Task: estimate the r2SCAN result for a Ga atom (with a share of the trapped electrons; neighbours O at 1.86, 1.89 and 1.91 Å; nearest metal Ga at 2.53 Å; 1.38 Å from the defect) at an O vacancy (charge 0; the missing O was bonded to 2 Ga and 1 Zn; nearest metals Ga at 1.4 Å, Ga at 1.5 Å, Zn at 2.8 Å, In at 2.9 Å and In at 3.4 Å) in InGaZnO4 in the amorphous state (remark: such values missed their lab check; a learned potential made the glass; includes a lasting rearrangement of the glass).
Answer: ⁷¹Ga quadrupole coupling C_Q (eQV_zz/h) -16.0 MHz and quadrupole asymmetry parameter η 0.48